Computed values

Compound	Space group	Functional	Remark	Formation enthalpy [eV per atom]
Ta₂IrCo₂	P4/mbm	r2SCAN	-	-0.31
LiBa₂AgP₂	P6̄m2	PBEsol	-	-0.87
Li4Cd2Si2SeS5Te2	P1	r2SCAN	doubtful: it includes the strain energy of another functional's geometry	-0.97
trigonal potassium hexahydridosilicate	-	HSE06	-	-0.18
In₂GaAlN₂P₂	Pm	PET-OMAD-S (machine-learned potential)	-	-0.22
TiBi₂	Fddd	LDA	-	-0.22
Sc₄Sb₄Se₃S	I4mm	r2SCAN	-	-1.20
Ba₄Hg₂AsP₃	P1	N12	doubtful: it includes the strain energy of another functional's geometry	-0.73
LaScP	I4/mmm	HSE06	doubtful: it includes the strain energy of another functional's geometry	-1.17
V₃Ru	Cmcm	LDA	doubtful: it includes the strain energy of another functional's geometry	-0.27
barium hexafluoronickelate(IV) (BaNiF₆)	R3̄m	HSE06	-	-2.63
U₂Ir₂Sn	P4/mbm	BEEF-vdW	doubtful: it includes the strain energy of another functional's geometry	-0.54
TiTa₃Nb₂Ge₃	R3	r2SCAN	-	0.00
InCuGa₂O₄	P6̄m2	PBEsol	-	-1.47
AgCd₂AlS₄	Ama2	HSE06	-	-0.75
NiPtO₃	R3̄	r2SCAN	not the ground state	-0.84